{"compound": "Li2MnN2", "space_group": "Ibam, no. 72", "method": "DFT-r2SCAN", "formation energy [eV/atom]": -0.64}